Simulation summary

BaCoF6K (#166) | r2SCAN+U | total magnetic moment per atom 0.00 μ_B/atom